First-principles data

Q: What does optB86b-vdW give for LiSbO3 in R-3?
A: The formation energy is -1.77 eV/atom.

Q: What does r²SCAN+rVV10 give for Cs1 Te2 Tl1 in I4/mcm?
A: The formation energy is -0.70 eV/atom.

Task: estimate the r²SCAN+rVV10 result for F4 Sn1 Sr1 in P4/nmm.
Answer: formation energy -3.36 eV/atom

Task: estimate the r2SCAN result for Be5 Mg1 P4 in P-4m2.
Answer: formation energy -0.29 eV/atom

Task: estimate the optB86b-vdW result for H1 O2 Tm1 in Pmn21.
Answer: formation energy -2.81 eV/atom

Task: estimate the r2SCAN result for RbGdSe2 in R-3m.
Answer: formation energy -2.00 eV/atom

Task: estimate the r2SCAN result for Na2O2 (disodium peroxide) in P63/mmc.
Answer: formation energy -1.18 eV/atom
Measurements on Na2O2 (P-62m) find a formation enthalpy of -510.9 kJ/mol (298 K).

Q: What does r²SCANh give for CdRe2O8 (cadmium perrhenate) in P-3m1?
A: The formation energy is -1.67 eV/atom.